We ran r2SCAN meta-GGA on Li$_{4}$Sn$_{3}$S$_{8}$ (space group R-3m) and found that its magnetic moment per atom is 0.00 Bohr magnetons per atom.
We ran r2SCAN+rVV10 on Mg$_{3}$BiSb (space group P3m1) and found that its density is 5.02 g/cm³, its decomposition energy (negative if stable) is 6 meV per atom and its atomization energy per atom is 2.55 eV atom⁻¹.